Computed values

Si₈CGe₇ (space group #38), ε_[100] = +2%, uniaxial by r²SCAN -> density of states within about 0.4 eV of the Fermi level 0.056 states/eV per atom, energy relative to the unstrained cell 3.763 meV/atom, uniaxial stress, positive in tension 3.034 GPa
NbSSe (space group #156), in the MoSSe lattice by r²SCAN -> calculated band gap 0.00 eV